Calculated properties

compound, symmetry, case, theory, remark, result
cubic carbon, Fd-3m, "molybdenum at a substitutional site (Mo_C), defect charge -1, spin moment 1 μB, phonon-electron scattering not included", HSE06 (partly with r²SCAN force constants) + T-matrix and Boltzmann transport, "the same calculation in r2SCAN missed its lab check on dopants that give free carriers; leaves out scattering by the defect's spin or reorientation; rough, as its electronic state depends on the k-points; the force constants are rough", defect density required to reduce the lattice thermal conductivity by 10% at 300 K 1.1e+18 cm⁻³; defect density required to reduce the lattice thermal conductivity by 50% at 300 K 1.6e+19 cm⁻³
gas-phase reaction ZrMe3 → ZrMe2 + Me, -, -, ωB97M-V//PBE0-D3(BJ), not checked against measurements; spin-contaminated; a ground state's spin is unsure, BDE at 298 K 313.3 kJ mol⁻¹; Gibbs free energy change of the reaction at 298 K and 1 bar 273 kJ mol⁻¹; Gibbs free energy change of the reaction at 500 K and 1 bar 245 kJ mol⁻¹; Gibbs free energy change of the reaction at 700 K and 1 bar 217 kJ mol⁻¹
InGaZnO4 quenched into the amorphous state at 270 K ps⁻¹, -, "O atom (bonded to 1 In, 2 Ga and 1 Zn at 1.91 to 2.25 Å), non-defective cell, melt-quench realization 5", r²SCAN with semicore states, "such values missed their lab check; a learned potential made the glass; the sign means little, as η is near 1", ¹⁷O quadrupolar coupling constant C_Q -2.24 MHz
amorphous WO3 with 4.1 OH/nm² (model of the native oxide on W), -, "reaction O-H* + Ru(dmbd)(CO)3 → O-Ru(CO)3(dmbd·H)* (Ru(dmbd)(CO)3 = tricarbonyl(2,3-dimethylbutadiene)ruthenium), slab cell with a surface area of 1.46 nm²", HSE06-D3(BJ)//r²SCAN+rVV10, r2SCAN+rVV10 missed its lab check on barriers; a lower path may exist; one patch of a glass that a learned potential made, reaction barrier from the adsorbed state 0.54 eV; apparent barrier (transition state vs. separated reactants) -0.16 eV
C15 HfZn2, -, -, rev-vdW-DF2, not checked against measurements, E_form -0.2 eV/atom
"aqueous conversion of [In(C9H6NO)(H2O)4]²⁺ (octahedral, singlet, ligand bound by 1 phenolic O and 1 ring N) to [In(C9H7NO)(OH)(H2O)4]²⁺ (octahedral, singlet, ligand bound by 1 phenolic O, protonated at ring N)", -, "balanced by liquid water; ligand, in any protonation state: 8-hydroxyquinolinate", LC-ωPBE-D3(BJ)/SMD//B3LYP-D4 with no outer waters, not checked against measurements; a structure keeps a stray imaginary mode, ΔG°(25 °C) 34.4 kJ mol⁻¹
"aniline adsorbed on TiN(111), with a full layer of NH in the places of the next N", -, "coverage 1.08 per nm², intact", vdW-DF2, not checked against measurements; an idealized termination, ΔE_ads (negative means binding) -0.51 eV
"Si nitride Si-N bond cleavage by H3PO4 + H3O⁺ (Si(NH2)2F-NHSiH3 cluster, water as solvent)", -, "microsolvated by 3 additional H2O, c(preassociated etchant) = 1 mol/L, associative path", ωB97M-V/C-PCM//B3LYP-D4, "this method missed its lab check; probably overstates the barrier, as another protonated group would leave first; ωB97M-V's Si-N barriers are far below those from measured etch rates", "effective activation Gibbs energy at 25 °C (maximum rise above the lowest preceding minimum, reactants included) 50.2 kJ mol⁻¹; log10 k (Eyring, per bond, k in s⁻¹, 25 °C, 1 M preassociated etchant) 4.0"
"vacancy-compensated Ti-doped Al0.75Sc0.25N in the layered hexagonal phase, kept flat, with 12.5% Ti and 4.17% vacancies per cation site", -, "stress-free, Al28Sc12Ti6N48 SQS supercell, one configuration", LDA, not checked against measurements, cell length a 3.397 Å; c 4.224 Å
the gas-phase dissociative ionization e⁻ + InF(NH2) → In(NH2)⁺ + F + 2 e⁻, -, -, B2GP-PLYP-D3(BJ)//ωB97X-D3(BJ), not checked against measurements, reaction threshold energy from thermochemistry at 0 K 10.90 eV
polar Pca2₁ phase of ZrO2 with 6.25 cat.% Ge, -, "ε_biax = -2%, (111) film, one Zr30Ge2O64 SQS, monodomain, axes: 1 long, 3 along P (P = 0 in fluorite)", r2SCAN, not checked against measurements, elastic modulus C44 75 GPa; elastic modulus C55 41 GPa; elastic modulus C66 93 GPa
gas-phase dissociative ionization e⁻ + AsH2(OtBu) → AsH(OtBu)⁺ + H + 2 e⁻, -, -, r²SCAN-D4//ωB97X-D3(BJ), not checked against measurements, reaction threshold energy from thermochemistry at 0 K 10.37 eV
acid hydrolysis of the Si–C bond in Si(OH)3-CH2SiH3 (a cluster model of SiC or SiCO) by H3O⁺ in aqueous solution, -, "4 more waters included explicitly, 1 mol dm⁻³ etchant, proceeds directly with no adduct", LC-ωPBE-D3(BJ)/SMD//B3LYP-D4, "this method missed its lab check; probably too high, as the hydronium must stay beside the bond", "ΔG(separated reactants → reactant complex) at 25 °C 25.0 kJ mol⁻¹; free energy of TS1 (H transfer) relative to isolated reactants at 25 °C 162.3 kJ mol⁻¹; Gibbs energy change on forming the intermediate (bond not yet broken) from the isolated reactants at 25 °C 136.3 kJ mol⁻¹; Gibbs energy of the second transition state relative to the separated reactants (Si-O forms, Si-C breaks and H transfer, 25 °C) 155.0 kJ/mol; product-complex free energy at 25 °C, referenced to the free reactants -46.8 kJ mol⁻¹"
"Sc–Ga pair (neutral atoms, isolated)", -, "lowest-lying state found, classical elastic scattering, repulsive part of the interaction, vs. relative kinetic energy", scalar-relativistic MP2, not checked against measurements, transport cross section at 100 eV 3.64 Å²; transport cross section at 300 eV 2.13 Å²; transport cross section at 1000 eV 1.07 Å²; transport cross section at 3000 eV 0.545 Å²
bare W(110), -, "reaction SiH(NMe2)3 → Si(NMe2)3* + H* (SiH(NMe2)3 = tris(dimethylamino)silane) at a full inhibitor layer of (dimethylamino)trimethylsilane (bound by SiMe3(NMe2) → SiC5H14N* + ½ H2; 2.0 per nm²), 1.48 nm² cell, gas at 10 Pa", transition-state theory on rev-vdW-DF2//r²SCAN+rVV10, "not checked against measurements; from a constrained structure, not a true saddle; with estimated vibrations", "activation energy of the reaction from the adsorbed state, from the local Arrhenius slope at 250 °C 1.72 eV; log10(k/s⁻¹) from the adsorbed state at 250 °C -6.3; log10 of the reaction probability per impingement at T = 250 °C -20.2"
"In-Ga-Zn oxide (amorphous, 2:1:1 metal atomic ratio)", -, "In atom (bonded to 6 O; 2.45 Å from the defect) at an O vacancy holding one H (charge +1; as H on metal; the missing O was bonded to 3 In and 1 Zn; nearest metals In at 1.9 Å, In at 2.5 Å, Zn at 2.6 Å, In at 2.7 Å and In at 3.3 Å)", r2SCAN, "not checked against measurements; a learned potential made the glass; includes a lasting rearrangement of the glass; without the cell's charged background, about 0.2 eV higher per unit of positive charge; with the core hole its sign may differ", "In 1s binding energy shift in the initial-state approximation, relative to the In mean in the pristine film 0.70 eV; initial-state In 1s core-level binding energy shift relative to the same atom in the defect-free structure 0.20 eV"